Computed values

[DFT (r2SCAN)] Ge10SiSn5 (P3m1, No. 156): lattice constant a = 4.189 Å, lattice constant c = 27.73 Å, density = 5.312 g/cm³, mean distance to the nearest neighbour = 2.532 Å
[rev-vdW-DF2] Mo3Se3Te5W (P3m1, No. 156): lattice constant a = 3.448 Å, lattice constant c = 27.37 Å, density = 7.937 g/cm³, mean distance to the nearest neighbour = 2.643 Å
[DFT (r2SCAN)] Ge6Se5Te (C2/m, No. 12), -2% (010) biaxial strain: lattice constant a = 13.03 Å, lattice constant b = 4.063 Å, lattice constant c = 11.32 Å, density = 5.845 g/cm³, mean distance to the nearest neighbour = 2.674 Å, shortest distance from Ge to its first shell of neighbours = 2.603 Å
[r2SCAN+D3(BJ)] W2VS4Te2 (P3m1): lattice constant a = 3.249 Å, lattice constant c = 20.15 Å, density = 7.229 g/cm³, mean distance to the nearest neighbour = 2.500 Å